a bilayer of GaSe-type GaInSe2 (Se-Ga-In-Se from the bottom) on GaSe-type GaInSe2 (Se-In-Ga-Se from the bottom) midway between AbbA BccB and AbbA CaaC stacking (stacking sequence read from the bottom up, capital letters denote anions) was studied in optB86b-vdW (remark: not checked against measurements; sensitive to the choice of valence shells), where its E_rel (reference: AbbA BccB stacking) equals 18.36 meV per unit cell and its distance from the top atomic plane of the lower layer to the bottom atomic plane of the upper layer equals 3.261 Å.